Simulation summary

Compound, Space group, Case, Theory, Remark, Result, observed
Ti2CN, I41/amd, "Ge migration by the vacancy mechanism, an ordered alloy, on Ti's site, paired with a vacancy of Ti", optB86b-vdW on r2SCAN geometries, the same calculation in r2SCAN missed its lab check; diffusion in real samples may be far faster, Q with thermal equilibrium vacancies (relative to bulk Ti) 9.50 eV, -
reactant complex of the gas-phase abstraction Rh(EtCp)(chd) + H → Rh(cyclo[CH2CHCHCHCHCH])(EtCp) + H2, -, "doublet; chd: 1,3-cyclohexadiene", ωB97X-D3(BJ), -, "entropy difference ΔS vs. free reactants (298 K, 1 bar) -91.3 J/(mol K); r_Rh–H (extra reactant–reactant bond) 1.56 Å; Mayer bond order for the additional inter-reactant Rh-H bond 0.87; q_Hirshfeld (first reactant fragment) 0.10 e; net unpaired spin population on the atoms from the first reactant 0.98", -
the gas-phase protolysis Ga(C2H5)2Cl + HCl → Ga(C2H5)Cl2 + C2H6, -, -, transition-state theory with Eckart tunneling on r2SCAN-D4//ωB97X-D3(BJ), the same calculation in ωB97M-V missed its lab check on rates, log10 k_HPL at 100 °C (k in cm³/molecule/s) -15.2; log10 k_HPL at 200 °C (k in cm³/molecule/s) -14.8; log10 k_HPL at 300 °C (k in cm³/molecule/s) -14.5; log10 k_HPL at 400 °C (k in cm³/molecule/s) -14.3, -
gaseous CoCp(vtms)⁺, -, "quartet, cation of: (cyclopentadienyl)(vinyltrimethylsilane)cobalt", ωB97X-D3(BJ), a ground state's spin is unsure, min. Co-C distance (centre to ligand) 2.135 Å; longest Co–C distance from the central atom to a ligand 2.327 Å; Cp-Co-vtms angle 143 degrees, -
substitutional Ru on the Cu site at the coincidence-site-lattice interface between Al-terminated θ-CuAl2(001) and bilayer graphene, -, "one solute atom per 1.08 nm², matched at 3:20 surface cells, rotated by 15°, graphene strained by 3.5% and -0.4%", rev-vdW-DF2, "the same calculation in r2SCAN missed its lab check; an idealized interface, with no sites tried inside the graphene", "Rice-Wang change in work of separation per solute atom, solute on the CuAl2 fracture surface (negative if embrittling) 0.00 eV", -
α-cristobalite SiO2(101) slab with single (Q3) silanols at a coverage of 4.9 nm⁻², -, "C atom (in a molecule with no bond to the surface; bonded to 3 H and C; one of 2 alike) of intact adsorbed HNEt2, coverage 0.61 per nm²", r2SCAN on r2SCAN+rVV10 geometries, "at best metastable, as a reacted form is lower", "C Bader charge (ground state) 0.03 e; Bader charge on C in the core-hole state, including the charge of the hole -1.09 e; number of electrons gained by the adsorbate on core-hole formation from Bader analysis, which overestimates the charge transfer 0.05", -
wurtzite-structured Al0.67Sc0.33N(0001) thin film with ruthenium (0001) top and bottom electrodes shorted together, -, "8 cation planes thick, ordered alloy with zigzag chains of the rarer cation, hcp Ru strained to fit the film, abrupt single-domain model, with 1 N added for each outermost cation at its top interface, at the top electrode", PBEsol with a finer k-mesh on r2SCAN+rVV10 geometries, the same calculation in r2SCAN+rVV10 missed its lab check; includes any change in the interface's bonding, n-type Schottky barrier for P away from the electrode relative to P toward it 0.41 eV, -
single Ta adatom at a close-packed step of Ir(100), -, -, RPBE, the same calculation in r2SCAN+rVV10 missed its lab check on barriers, "diffusion barrier for hops on the terrace above the step 1.441 eV; Ea for hopping along the step foot 0.973 eV; activation energy for hopping down over the step edge, starting at the upper edge 2.035 eV; step-edge (Ehrlich–Schwoebel) barrier for interlayer hopping, descent saddle minus terrace saddle 0.815 eV; descent saddle-point energy for the exchange mechanism, relative to the upper-edge adsorption site 1.175 eV; Schwoebel barrier for exchange at the step edge (descent saddle less terrace saddle) -0.045 eV", -
tetragonal P4mm PbZr0.5Ti0.5O3(001) ferroelectric capacitor with Au(001) electrodes under short-circuit boundary conditions, -, "17 cation planes thick, ending in PbO, ordered alloy, fcc Au strained to fit the film, abrupt single-domain model", r2SCAN+rVV10, this method missed its lab check; includes any change in the interface's bonding, n-type Schottky barrier for P away from the electrode relative to P toward it 1.17 eV; λ_eff of the electrode/film interface 0.071 Å, -
Zr2Al2O7 in the amorphous state, -, "one N2 molecule, at one cell's lowest site, centred 2.17 Å from the nearest atom of the undisturbed glass, closest contact N to Zr 2.47 Å", r2SCAN on r2SCAN+rVV10 geometries, "not checked against measurements; a learned potential made the glass; bonds of the glass change; for the intact gas, which may also react with the glass", "solution energy (relative to the free gas, negative if bound) 1.47 eV", -
amorphous In-Ga-Zn oxide (In:Ga:Zn = 1:1:4), -, "O atom (neighbours Ga at 1.83 Å (which has 4 O), Zn at 1.99 Å (4 O), In at 2.08 Å (3 O); 3.24 Å from the defect) at an O vacancy holding one H (charge 0; as H on metal; the missing O was bonded to 1 Ga and 2 Zn; nearest metals Ga at 1.9 Å, Zn at 2.0 Å, Zn at 2.3 Å, In at 2.8 Å and Zn at 3.5 Å)", HSE06 on r2SCAN geometries, not checked against measurements; a learned potential made the glass; it may ionize in a larger cell; this form is never the stable one in HSE06, ¹⁷O a_iso -74.0 MHz; principal ¹⁷O hyperfine coupling constant of smallest magnitude -61.2 MHz; principal value of A(¹⁷O) with the second-largest magnitude -61.4 MHz; largest-magnitude principal value of the ¹⁷O hyperfine tensor -99.3 MHz, -
"In-Ga-Zn oxide (amorphous, 2:3:1 metal atomic ratio)", -, "Ga atom (bonded to 4 O at 1.82 to 1.89 Å), defect-free, quenched sample 3", r2SCAN with semicore states, such values missed their lab check; a learned potential made the glass, ⁷¹Ga C_Q 18.5 MHz, -
"In-Ga-Zn oxide (amorphous, 4:1:1 metal atomic ratio)", -, "O atom (bonded to 3 In and 1 Zn; 3.85 Å from the defect) at an O vacancy with one H 4.2 Å away (charge -1; as H on metal; the missing O was bonded to 1 In and 2 Ga; the metals nearest to the vacant site are Zn at 1.7 Å, In at 1.8 Å, In at 2.3 Å, In at 2.4 Å and Ga at 3.5 Å)", DFT-r2SCAN, "not checked against measurements; a learned potential made the glass; metals trap two of the electrons, and in HSE06 such forms are almost never as stable as charge +1; without the cell's charged background, about 0.2 eV higher per unit of positive charge; with the core hole its sign may differ", initial-state chemical shift of the O 1s binding energy from its mean in the defect-free film 0.07 eV; defect-induced initial-state shift in the O 1s binding energy of the same atom -0.12 eV, -
NiF2(110), -, "reaction Ni(NMe2)2* → Ni vacancy + Ni(NMe2)2(g) at a top Ni atom (originally bonded to 5 F), 1.20 nm² cell", r2SCAN+rVV10, not checked against measurements; its electronic state is in doubt, energy required for desorption of the etch product 3.44 eV, -
cubic InAs, "F-43m, cubic", "in tension along [221], other stresses relaxed", RPBE, -, tensile Cauchy stress σ at a strain of 15% 7.19 GPa; tensile Cauchy stress σ at a strain of 17.5% 7.40 GPa; tensile Cauchy stress σ at a strain of 20% 7.12 GPa, -
cubic Mo, "Im-3m, cubic", "randomly distributed Ge_Mo substitutional defects, 12.0 per 100 lattice sites", DFT-PBEsol, -, "root-mean-square displacement of atoms from their ideal lattice positions 0.05 Å; ε₁,max over all cells, relative to the perfect crystal at equal volume, ±2 points 0.2 %", -
clean (-111) face of ZrO2 in the monoclinic phase, -, "surface Zr atom (bonded to 6 O, and to Cl of the adsorbate; 1.3 Å below the adsorbate-free surface's top heavy atom; one of 4 alike) beside reacted GeCl4 (split into Cl3Ge (on O and Zr) and Cl (on Zr)), coverage 0.75 per nm²", PBEsol ΔSCF on r2SCAN+rVV10 geometries, "its lab check passed, but had no case like this; other products may be lower; less sure for a transition metal in a compound", Zr 3d5/2 binding energy shift relative to the substrate peak 0.04 eV, -
amorphous In-Ga oxide (In:Ga = 1:5), -, "In atom (bonded to 6 O; 3.69 Å from the defect) at interstitial H (charge -1; as H on metal; nearest metals Ga at 1.5 Å, In at 2.2 Å, Ga at 2.7 Å, Ga at 3.1 Å and Ga at 3.2 Å)", DFT-r2SCAN, "not checked against measurements; a learned potential made the glass; usually not the lowest form at this charge; without the cell's charged background, about 0.2 eV higher per unit of positive charge; with the core hole its sign may differ", initial-state chemical shift of the In 1s binding energy from its mean in the defect-free film -0.24 eV; defect-induced initial-state shift in the In 1s binding energy of the same atom -0.14 eV, -
reaction Co(iPr-dad)2* → Co(CH3CH(CH3)NCHCNCH(CH3)CH3)(iPr-dad)* + H* on Si-terminated CoSi2(111) precovered with 6.1 Co per nm², -, "1.49 nm² cell, iPr-dad: 1,4-diisopropyl-1,4-diazabutadiene", RPBE//rev-vdW-DF2, it binds differently on the clean surface, "coverage-induced shift of the transition-state energy from its clean-surface value, both relative to the gas phase -0.93 eV", -
HCOOH* decomposition to COOH* and H* on the (111) face of rhodium carrying 1.9 acetylacetonate groups per square nanometer, -, "1.57 nm² cell, acac: acetylacetonate", harmonic transition-state theory on r2SCAN+rVV10//rev-vdW-DF2, the same calculation in rev-vdW-DF2 missed its lab check on clean surfaces' barriers; the slab's lower magnetic state isn't used, "log₁₀ of the forward rate constant kf (s⁻¹) at 200 °C 10.6; log₁₀ of the forward rate constant kf (s⁻¹) at 300 °C 10.9; log₁₀ of the forward rate constant kf (s⁻¹) at 400 °C 11.1; common logarithm of the rate constant of the back reaction in s⁻¹ per site, at 300 °C and unit coverages 2.8", -
bare Co(0001), -, "reaction ZnEt* → Zn* + Et* (further dissociation; following ZnEt2 → ZnEt* + Et*; the grafted Zn is bonded to three Co of the surface), 0.84 nm² cell", r2SCAN+rVV10, not checked against measurements, ΔE‡ 0.96 eV; backward reaction barrier 0.72 eV, -
2H-MoTe2, "P6_3/mmc, hexagonal", gadolinium substituting for molybdenum (Gd_Mo), DFT-HSE06, -, "nearest-neighbour distance dNN of Gd (neighbour: Te), charge 0 2.94 Å; off-centre displacement of the Gd atom at charge 0 0.02 Å; nearest-neighbour distance dNN of Gd (neighbour: Te), charge -1 2.93 Å; off-centre displacement of the Gd atom at charge -1 0.05 Å; nearest-neighbour distance dNN of Gd (neighbour: Te), charge -2 2.91 Å; off-centre displacement of the Gd atom at charge -2 0.01 Å", -
ordered Hf0.5Zr0.5O2, "P-1, triclinic", "cobalt at an interstitial site (Co_i), an ordered alloy", DFT-r2SCAN, this charge state isn't settled, cobalt Bader net charge at a total defect charge of +1 0.80 e, -
regular Zn atom (as a self-trapping site) near the interface of amorphous Al2O3 on amorphous InGaZn4O7, -, "0.4 Å into the amorphous InGaZn4O7 from interface 2, at a site bonded to 4 O", DFT-r2SCAN, one site in one model; shallow levels aren't counted, only stable charge state within the gap of amorphous InGaZn4O7 0.00 e, -
"In-Ga-Zn oxide (amorphous, 1:3:6 metal atomic ratio)", -, "O atom (bonded to 1 In and 3 Zn; 2.88 Å from the defect) at an O vacancy (charge +2; the missing O was bonded to 1 Ga and 3 Zn; nearest metals Ga at 2.0 Å, Zn at 2.1 Å, Zn at 2.7 Å, Zn at 2.8 Å and Ga at 3.4 Å)", DFT-r2SCAN, "not checked against measurements; a learned potential made the glass; without the cell's charged background, about 0.2 eV higher per unit of positive charge; with the core hole its sign may differ", initial-state chemical shift of the O 1s binding energy from its mean in the defect-free film 0.28 eV; defect-induced initial-state shift in the O 1s binding energy of the same atom -0.03 eV, -
HfN, Fm-3m, "Nb migration by the vacancy mechanism, on Hf's site, paired with a vacancy of Hf", RPBE on r2SCAN geometries, not checked against measurements; activation energies built on it missed their lab check, "migration barrier in all three dimensions 4.30 eV; highest saddle-point energy for solute jumps, relative to the most stable solute–vacancy pair 4.30 eV", -
rutile GeO2, P42/mnm, "He migration by the interstitial mechanism, path: the lowest for long-range travel along one line, charge 0", DFT-PBEsol, not checked against measurements, "diffusion barrier 0.15 eV; activation volume for migration (positive when the barrier increases with pressure) 0.5 Å3; rate of change of the diffusion barrier with equibiaxial tensile strain in the (001) plane -19 meV/%; change in migration barrier per unit tensile strain, uniaxial stress along [100] -5 meV/%", -
amorphous Ga-Zn mixed oxide with a molar Ga-to-Zn ratio of 1:1, -, "Zn atom (bonded to 4 O; 3.79 Å from the defect) at an O vacancy holding one H (charge +1; as H on metal; the missing O was bonded to 1 Ga and 3 Zn; nearest metals Zn at 1.7 Å, Zn at 2.0 Å, Ga at 2.1 Å, Zn at 2.9 Å and Ga at 3.4 Å)", DFT-r2SCAN, such values missed their lab check; a learned potential made the glass, ⁶⁷Zn quadrupolar coupling constant C_Q -22.5 MHz; quadrupolar asymmetry 0.84, -
the second intermediate in the aqueous cleavage of the Si-O bond of Si(OH)3-OH by water (helped by HF), -, "3 further explicit waters, etchant at 1 mol/L, associative path; at this point: adduct", ωB97M-V/SMD//B3LYP-D4, -, Wiberg bond index (WBI) for the Si-O bond to the departing group 0.52; q_IAO(central Si) 1.88 e; IAO partial charge of the leaving oxygen atom -0.84 e, -
InP, -, "manganese substituting for indium (Mn_In), net spin 4 μB at charge 0 and 5 μB at charge -1", DFT-HSE06, depends on the cell's size, acceptor ionization energy (-/0) 0.15 eV; E_CBM - E(-/0) 1.20 eV, "InP (F-43m): defect level above the valence band = 0.22 eV (for Mn, acceptor (-/0), substitutional on cation site)"
Ta substituting for Cu at the (112)[1-10] symmetric tilt grain boundary in θ-CuAl2, -, 1.21 solute atoms per nm², DFT-PBEsol, not checked against measurements; may include another fault beside the boundary; a lower structure may exist, segregation energy from the same sort of site in bulk CuAl2 (negative if bound) at the most stable site -1.36 eV, -
amorphous In-Zn oxide (In:Zn = 2:1), -, "O atom (bonded to 3 In and 1 Zn; 2.68 Å from the defect) at an O vacancy holding one H (charge -1; as H on metal; the missing O was bonded to 3 In; nearest metals In at 1.9 Å, In at 2.0 Å, In at 2.7 Å, Zn at 3.0 Å and Zn at 3.1 Å)", DFT-r2SCAN, "such values missed their lab check; a learned potential made the glass; it may ionize in a larger cell; metals trap two of the electrons, and in HSE06 such forms are almost never as stable as charge +1", C_Q(¹⁷O) 1.64 MHz; quadrupolar asymmetry 0.73, -